First-principles data

Compound; Symmetry; System; Theory; Remark; Result
first intermediate of hydrolytic Si-N bond scission in SiF3-NHSi(NH2)3, a cluster representing silicon nitride, in water; -; "3 further explicit waters, in pure water, associative path; at this point: adduct"; B3LYP-D4/C-PCM; -; "distance between the central Si and the leaving N 1.719 angstrom; length of the new Si-O bond 1.830 angstrom; ∠(new ligand–central atom–leaving group) 91 deg"
zinc blende BeO doped with 16.7% Zn on the cation sites; -; no applied stress, one SQS realization with cell contents Be40Zn8O48; r2SCAN+rVV10; -; "Bader charge of Be (average) 1.76 e; Bader charge of Zn (average) 1.27 e; Bader charge of O (average) -1.68 e"
gallium arsenide (GaAs); -; Be substituting for Ga adjacent to the H interstitial, ground-state structure at each charge state q; HSE; -; "change in defect formation energy at -1.5% volumetric strain under hydrostatic deformation, charge state 0 -10 meV; change in defect formation energy at +1.5% volumetric strain under hydrostatic deformation, charge state 0 8 meV; change in defect formation energy at -2% biaxial strain in the (001) plane, most favorable orientation, charge state 0 -28 meV; change in defect formation energy at +2% biaxial strain in the (001) plane, most favorable orientation, charge state 0 3 meV; E_form(ε = -1%) − E_form(ε = 0), uniaxial σ ∥ [110], q = 0, lowest-energy orientation -17 meV; E_form(ε = +1%) − E_form(ε = 0), uniaxial σ ∥ [110], q = 0, lowest-energy orientation -13 meV"
IrSi; Pnma; Ti on Si's site; RPBE on r2SCAN geometries; not checked against measurements; Ti impurity formation energy, referenced to bulk Ti and bulk Si 0.43 eV
low-density amorphous InGaZnO4 (5.24 g/cm³); -; "O atom (neighbours Ga at 1.82 Å (which has 4 O), In at 2.16 Å (5 O), In at 2.19 Å (6 O); 3.47 Å from the defect) at an O vacancy with one H 2.3 Å away (charge +1; as H on metal; the missing O was bonded to 1 In, 1 Ga and 1 Zn; the metals nearest to the vacant site are In at 2.1 Å, Zn at 2.4 Å, Ga at 3.3 Å, In at 3.5 Å and Zn at 3.7 Å)"; LAK ΔSCF on r2SCAN geometries; "not checked against measurements; a learned potential made the glass; includes a lasting rearrangement of the glass; without the cell's charged background, about 0.2 eV higher per unit of positive charge"; oxygen 1s core-level binding energy minus its mean value in the film without defects -0.35 eV
amorphous In-Ga oxide (In:Ga = 3:1); -; "In atom (bonded to 6 O; 3.31 Å from the defect) at interstitial H (charge -1; as a hydroxyl; nearest metals In at 2.5 Å, In at 2.5 Å, In at 2.8 Å, In at 3.0 Å and In at 3.3 Å)"; HSE06 on r2SCAN geometries; "such values missed their lab check, which had only other elements; a learned potential made the glass; it may ionize in a larger cell; metals trap two of the electrons, and in HSE06 such forms are almost never as stable as charge +1; includes a lasting rearrangement of the glass"; ¹¹⁵In quadrupolar coupling constant C_Q 168 MHz
a-In–Ga–Zn–O with cation ratio In:Ga:Zn = 1:4:1; -; "O atom (bonded to 1 In, 2 Ga and 1 Zn; 3.23 Å from the defect) at interstitial H (charge -1; as a hydroxyl; nearest metals Ga at 2.4 Å, In at 2.7 Å, Ga at 3.0 Å, Ga at 3.3 Å and Ga at 3.4 Å)"; r²SCAN; "such values missed their lab check; a learned potential made the glass; metals trap two of the electrons, and in HSE06 such forms are almost never as stable as charge +1; includes a lasting rearrangement of the glass"; "electric quadrupole coupling constant C_Q of the O-17 nucleus -1.46 MHz; quadrupolar asymmetry 0.54"
substitutional tungsten (W_Ga) with additional fluorine near the a-HfO2/a-InGaZnO4 heterointerface; -; 1.4 Å into the a-InGaZnO4 from interface 1; HSE; "one site in one model; includes a wider rearrangement of the stack; not checked against measurements"; "reaction energy for defect passivation using F2 molecules as source or sink of atoms, Fermi level at the middle of the amorphous InGaZnO4 band gap (exothermic negative) -1.07 eV; passivation reaction energy with HF as source and 1/2 H2 as by-product, E_F at mid-gap of amorphous InGaZnO4 (negative if exothermic) 1.83 eV"
the reaction Ru(C6H6)(chd)* → Ru(cyclo[CCHCHCHCHCH])(chd)* + H* on Ru(10-15) precovered with 5.9 CO per nm²; -; 1.69 nm² cell, chd: 1,3-cyclohexadiene; rev-vdW-DF2; "this method missed its lab check on clean surfaces' barriers; an adsorbate's ring lies on the surface, and has nearly left its metal"; activation barrier relative to the adsorbed reactant 0.55 eV
(101)-oriented alpha-cristobalite SiO2 with a silanol number of 4.9 OH/nm2 (all single silanols); -; "reaction In-O-H* + Sn(NMe2)4 → In-O-Sn(NMe2)3* + HNMe2 (next cycle's ligand exchange; following O-H* + InMe3 → O-InMe2* + CH4 and then O-InMe2* + H2O → O-InMe(OH)* + CH4 and then O-InMe(OH)* + H2O → O-In(OH)2* + CH4; the grafted In is bonded to one O and one OH of the surface), simulation cell of area 1.63 nm²"; transition-state theory on r2SCAN+rVV10; "this method missed its lab check on barriers; a barrierless path may exist; a higher saddle may lie on the way; a lower path may exist; the products lie above the transition state; the starting surface has a lower form"; "decadic logarithm of the unimolecular rate constant (s⁻¹) for reaction of the adsorbed complex at 100 °C 6.2; decadic logarithm of the unimolecular rate constant (s⁻¹) for reaction of the adsorbed complex at 200 °C 7.7; decadic logarithm of the unimolecular rate constant (s⁻¹) for reaction of the adsorbed complex at 300 °C 8.7; decadic logarithm of the unimolecular rate constant (s⁻¹) for reaction of the adsorbed complex at 400 °C 9.3"
V_Al–H complex near the a-Al2O3/a-InGaZnO4 interface; -; 1.8 Å into the a-Al2O3 from interface 1; HSE; one site in one model; "net magnetic moment (spin only) in charge state -2 0.00 μB; nearest-neighbor distance of the H atom, to O, charge state -2 0.985 angstrom; Q(H) from IAO analysis, charge state -2 0.41 e"
(0001)-oriented β-Si3N4 with 6.0 NH2 and 6.0 NH surface species per nm²; -; "band of the bend of CH bonded to two C and Ru (the 5th highest in wavenumber of 7 such; one mode per cell) at the reacting site after the step Ru(chd)(CO)3 → Ru(chd)(CO)2* + CO (chd = 1,3-cyclohexadiene), simulation cell of 1.5 nm²"; rev-vdW-DF2; "such values missed their lab check in r2SCAN+rVV10; the product may have lower forms"; harmonic vibrational frequency 975 cm^-1
Ag(111) (clean surface); -; ordered monolayer of the carboxylic acid C7H6O2 (R-COOH → RCOO* + ½ H2, R = phenyl), 4.63 molecules/nm², 2 per cell; BEEF-vdW on rev-vdW-DF2 geometries; not checked against measurements; "monolayer formation energy per molecule from the uncoated substrate and the vapor (negative values favorable) -0.41 eV; WF of the uncoated surface 4.65 eV"
indium vacancy near the interface between Al2O3 and As-terminated In0.5Ga0.5As(001); -; 2.3 Å into In0.5Ga0.5As from interface 2, lower As-terminated (001) In0.5Ga0.5As against Al2O3, site bonded to 4 As; HSE; "one site in one model; the defect moves or rebonds away from this site"; "net magnetic moment (spin only) in charge state +1 0.00 μB; nearest As–As spacing across the vacancy for q = +1 2.48 angstrom"
4H-silicon carbide; P6_3mc; vanadium substituting for Si, 4H polytype, charge -1, spin 1, on the quasi-cubic site of Si, about C3v symmetry, nucleus: V with 4 C at 2.02 to 2.06 Å, part of the defect and with the most spin; r2SCAN on HSE06 geometries; "transition-metal guests' couplings missed their lab check; the orbital term is left out, and may be large"; "isotropic ⁵¹V hyperfine coupling constant -19.1 MHz; ⁵¹V anisotropic hyperfine coupling constant b (A_∥ = A_iso + 2b) 6.04 MHz"
amorphous gallium zinc oxide with an atomic Ga:Zn ratio of 5:1; -; "O atom (bonded to 2 Ga and 1 Zn; 3.59 Å from the defect) at interstitial H (charge +1; as a hydroxyl; nearest metals Ga at 2.3 Å, Ga at 2.5 Å, Zn at 2.6 Å, Ga at 2.6 Å and Zn at 3.1 Å)"; r²SCAN; "such values missed their lab check; a learned potential made the glass"; "electric quadrupole coupling constant C_Q of the O-17 nucleus 5.73 MHz; quadrupolar asymmetry 0.28"